When Cr3Si4O12 [P1, triclinic] is calculated with r²SCAN+U+rVV10, the D_calc is 3.43 g cm⁻³ and the ΔE vs. competing phases is 67 meV/atom.

When PON [P-6] is calculated with r2SCAN, the volume is 15 Å^3/atom.

Experimentally, Th2Se3 (Pnma) has a formation enthalpy of -936 kJ/mol (298 K, static bomb calorimetry). When Th2Se3 [Pmc21, orthorhombic] is calculated with r2SCAN, the formation energy per atom is -1.9 eV atom⁻¹.

When Sr2CuNiCoFeN4 [P1] is calculated with r2SCAN, the formation energy per atom is -0.3 eV atom⁻¹.